[transition-state theory on ωB97M-V//r2SCAN+rVV10] amorphous SiO2 with 4.1 OH per nm², reaction O-H* + MoO2Cl2 → O-MoO2Cl* + HCl at a full inhibitor layer of 1,3-dimethylimidazol-2-ylidene (bound by IMe + H* → C5H9N2*; 0.7 per nm²), 1.45 nm² cell, gas at 10 Pa (remark: not checked against measurements; one patch of a glass that a learned potential made; the slab has a lower form; with estimated vibrations): Arrhenius activation energy of the reaction from the adsorbed state (400 °C) = 1.34 eV, log10 of the rate constant of the reaction from the adsorbed state in s⁻¹ (400 °C) = 3.2, log10 of the reverse rate constant in s⁻¹ (400 °C) = 11.5, log10 of the reaction probability per collision (400 °C) = -3.1